Calculated properties

r2SCAN meta-GGA gives SrMn2AsF3 (space group #119) an energy gain of the lowest magnetic state found (collinear or noncollinear) over the trial's own order of 9.8 meV per magnetic atom, a stabilisation energy of non-collinear magnetic order at fixed crystal structure of 0.0 meV per magnetic atom, a stabilisation energy of non-collinear magnetic order with respect to the lowest-energy collinear order of 0.0 meV per magnetic atom, an energy lowering from the most stable planar or collinear to a non-coplanar spin structure of 0.0 meV per magnetic atom, an energy of the FM state above the lowest magnetic order (collinear or noncollinear) of 353 meV per magnetic atom and a μ₀M (noncollinearity allowed) of 0.00 T.
r2SCAN+U predicts that LiMnF3 (space group R3m) has an energy gain of the lowest magnetic state found (collinear or noncollinear) over the trial's own order of 0.6 meV per magnetic atom, a stabilisation energy of non-collinear magnetic order at fixed crystal structure of 0.6 meV per magnetic atom, a ∠(S_i, S_j) for the closest spins that are neither parallel nor antiparallel of 120 degrees, a stabilisation energy of non-collinear magnetic order with respect to the lowest-energy collinear order of 0.6 meV per magnetic atom, an energy lowering from the most stable planar or collinear to a non-coplanar spin structure of 0.0 meV per magnetic atom and an energy of the FM state above the lowest magnetic order (collinear or noncollinear) of 5 meV per magnetic atom.
r2SCAN meta-GGA predicts that potassium dithioferrate (space group #15) has an energy gain of the lowest magnetic state found (collinear or noncollinear) over the trial's own order of 0.0 meV per magnetic atom, a stabilisation energy of non-collinear magnetic order at fixed crystal structure of 0.0 meV per magnetic atom, a stabilisation energy of non-collinear magnetic order with respect to the lowest-energy collinear order of 0.0 meV per magnetic atom, an energy lowering from the most stable planar or collinear to a non-coplanar spin structure of 0.0 meV per magnetic atom, a μ₀M (noncollinearity allowed) of 0.00 T and a net magnetization per magnetic atom after relaxation of the spin directions of 0.00 μ_B.
r2SCAN meta-GGA predicts that double perovskite Sr2FeOsO6 has an energy gain of the lowest magnetic state found (collinear or noncollinear) over the trial's own order of 0.0 meV per magnetic atom, a stabilisation energy of non-collinear magnetic order at fixed crystal structure of 0.0 meV per magnetic atom, a stabilisation energy of non-collinear magnetic order with respect to the lowest-energy collinear order of 0.0 meV per magnetic atom, an energy lowering from the most stable planar or collinear to a non-coplanar spin structure of 0.0 meV per magnetic atom, an energy of the FM state above the lowest magnetic order (collinear or noncollinear) of 161 meV per magnetic atom and a μ₀M (noncollinearity allowed) of 0.00 T.
r2SCAN+U+rVV10 predicts that MnI2 (space group P-3m1) has an energy gain of the lowest magnetic state found (collinear or noncollinear) over the trial's own order of 0.0 meV per magnetic atom, a stabilisation energy of non-collinear magnetic order at fixed crystal structure of 0.0 meV per magnetic atom, a stabilisation energy of non-collinear magnetic order with respect to the lowest-energy collinear order of 0.0 meV per magnetic atom, an energy lowering from the most stable planar or collinear to a non-coplanar spin structure of 0.0 meV per magnetic atom, an energy of the FM state above the lowest magnetic order (collinear or noncollinear) of 1 meV per magnetic atom and a μ₀M (noncollinearity allowed) of 0.00 T.
r2SCAN meta-GGA gives SrFe2O2S2 (space group #164) an energy gain of the lowest magnetic state found (collinear or noncollinear) over the trial's own order of 31.1 meV per magnetic atom, a stabilisation energy of non-collinear magnetic order at fixed crystal structure of 28.8 meV per magnetic atom, a ∠(S_i, S_j) for the closest spins that are neither parallel nor antiparallel of 120 degrees, a stabilisation energy of non-collinear magnetic order with respect to the lowest-energy collinear order of 21.4 meV per magnetic atom, an energy lowering from the most stable planar or collinear to a non-coplanar spin structure of 0.0 meV per magnetic atom and an energy of the FM state above the lowest magnetic order (collinear or noncollinear) of 335 meV per magnetic atom.
r2SCAN+U gives Ba2CoFe2O7 (space group #113) an energy gain of the lowest magnetic state found (collinear or noncollinear) over the trial's own order of 1.8 meV per magnetic atom, a stabilisation energy of non-collinear magnetic order at fixed crystal structure of 1.7 meV per magnetic atom, a ∠(S_i, S_j) for the closest spins that are neither parallel nor antiparallel of 149 degrees, a stabilisation energy of non-collinear magnetic order with respect to the lowest-energy collinear order of 1.8 meV per magnetic atom, an energy lowering from the most stable planar or collinear to a non-coplanar spin structure of 0.9 meV per magnetic atom and an energy of the FM state above the lowest magnetic order (collinear or noncollinear) of 275 meV per magnetic atom.
r2SCAN+U gives Ag3FeSc3RhO9 (space group #156) an energy gain of the lowest magnetic state found (collinear or noncollinear) over the trial's own order of 20.9 meV per magnetic atom, a stabilisation energy of non-collinear magnetic order at fixed crystal structure of 23.2 meV per magnetic atom, a stabilisation energy of non-collinear magnetic order with respect to the lowest-energy collinear order of 20.2 meV per magnetic atom and an energy of the FM state above the lowest magnetic order (collinear or noncollinear) of 289 meV per magnetic atom.
r2SCAN+U gives Li3MnScO3F2 (space group #156) an energy gain of the lowest magnetic state found (collinear or noncollinear) over the trial's own order of 19.2 meV per magnetic atom, a stabilisation energy of non-collinear magnetic order at fixed crystal structure of 27.9 meV per magnetic atom, a ∠(S_i, S_j) for the closest spins that are neither parallel nor antiparallel of 120 degrees, a stabilisation energy of non-collinear magnetic order with respect to the lowest-energy collinear order of 19.2 meV per magnetic atom, an energy lowering from the most stable planar or collinear to a non-coplanar spin structure of 0.0 meV per magnetic atom and an energy of the FM state above the lowest magnetic order (collinear or noncollinear) of 227 meV per magnetic atom.